[r2SCAN meta-GGA] Ni₂GaSi₃ [#115]: formation energy = -0.4 eV atom⁻¹
[r2SCAN meta-GGA] LiB₆N₄ [#164]: formation energy = -0.9 eV atom⁻¹